First-principles data

At the hybrid DFT (HSE06) level, a substitutional zinc impurity at the tantalum site in trirutile NiTa2O6 (1 of 8 replaced) shows a calculated gap between filled and empty levels of 0.602 eV, a net spin moment of the cell of 5 μB and a largest spin moment on one atom of 1.714 μB.
At the DFT (LDA) level, monoclinic Zr3Cu4Al2 (C2/m) (remark: doubtful: it includes the strain energy of another functional's geometry) shows a formation energy of -0.27 eV per atom.
At the DFT (r2SCAN) level, monoclinic Ga4AlP3Sb2(010) (Cm) (film 8.1 angstroms in thickness) shows an ionization potential of 5.26 eV.
According to MACE-MPA-0+D3(BJ) (machine-learned potential), tetragonal Sr4CaO5 (I4/m) (remark: without LO-TO splitting) has a highest zone-center phonon frequency of 367 cm⁻¹.
At the MS0 level, a substitutional chromium impurity at the molybdenum site in tetragonal Ti2MoPd (P4/mmm) (1 of 8 replaced) (remark: doubtful: it includes the strain energy of another functional's geometry) shows a substitution energy of 0.54 eV.
According to DFT (PBEsol), Rh2B (Pnnm) has an elastic Debye temperature of 384.7 K.
At the DFT (PBEsol) level, a substitutional silicon impurity at the germanium site in tetragonal Sc2CoAl4Ge2 (I4/mmm) (1 of 8 replaced) shows a substitution energy of 0.14 eV.
According to DFT (r2SCAN), trigonal K2PbSnAs2(11-20) (P3m1) (film 6.3 angstroms in thickness) has a surface energy of 0.39 J/m².